Simulation summary

At the optB86b-vdW level, trigonal Cu$_{3}$Pt$_{2}$Ni (space group P3m1) shows a N(E) within ~0.2 eV of E$_{F}$ of 0.910 states/eV per atom, a near-E$_{F}$ spin polarization of -36.49 % and a maximum atom-resolved spin moment of 0.347 μB.
According to HSE06, rhombohedral CaRuPb$_{2}$O$_{6}$ (space group R-3) (ordered, space group R-3, 57% unlike pairs) has a maximum atom-resolved spin moment of 1.544 μB.
At the PBEsol level, monoclinic BaSrGe$_{2}$Se$_{4}$ (space group P2/m) shows a lowest zone-centre optic mode frequency (negative when imaginary) of -44.77 cm-1.
According to r²SCAN, hexagonal VCu$_{3}$ (space group P6$_{3}$/mmc) (remark: not the ground state) has a net spin moment of 0.63 μB/atom.
According to PBEsol, Mn4Co8SnPb3 (space group Pm-3m) (-1.6% uniaxial strain along [001]) has a cell volume per atom of 13.3 Å^3/atom.
According to r²SCAN, Ru7Al (space group Fm-3m) has a theoretical energy band gap of 0.00 eV.
According to r²SCAN, hexagonal NbW$_{4}$CrN$_{6}$ (space group P-6m2) (alternating spin-up and spin-down (0001) planes) has a mass density of 13.04 g/cm^3 and a mean NN distance of 2.161 Å.
At the BLYP level, orthorhombic BaSr$_{3}$Hf$_{4}$O$_{12}$ (space group Amm2) shows a theoretical smallest direct gap of 3.983 eV.
According to LDA, orthorhombic Sn$_{2}$BAs (space group Cmcm) has a theoretical energy band gap of 0.00 eV.
According to HSE06, monoclinic Ga$_{2}$Si$_{2}$O$_{7}$ (space group C2/m) (remark: doubtful: it includes the strain energy of another functional's geometry) has an E$_{f}$ of -2.46 eV atom⁻¹.
According to PBEsol, BeOsSi (space group I4mm) has a theoretical energy band gap of 0.50 eV.
According to MS0, YbAsO4 (space group I41/amd) (remark: 4f levels left out) has a theoretical smallest direct gap of 4.615 eV.
At the PBEsol+DMFT level, tetragonal Sc$_{2}$FeAl$_{4}$Ga$_{2}$ (space group I4/mmm) shows a highest long-lived on-site d-electron moment in the paramagnetic (PM) phase of 0.395 μB, a maximum equal-time d-shell moment of 1.652 μB and a quasiparticle mass enhancement of 1.191.
At the r²SCAN level, trigonal Ca$_{2}$Ni$_{3}$ (space group P-3m1) (at the lattice parameters of Sr$_{2}$Ni$_{3}$) shows a theoretical energy band gap of 0.00 eV.
According to PBEsol+DMFT, orthorhombic CoPt$_{5}$ (space group Cmmm) has a highest long-lived on-site d-electron moment in the paramagnetic (PM) phase of 1.743 μB, a maximum equal-time d-shell moment of 1.974 μB and a quasiparticle mass enhancement of 2.767.
According to Stillinger-Weber (force field), monoclinic CdHgZn$_{6}$Te$_{8}$ (space group Cm) (+1.5% uniaxial strain parallel to [010]) has an energy difference ΔE with respect to the unstrained lattice of 1.249 meV per atom and a uniaxial stress σ (positive in tension) of 0.929 GPa.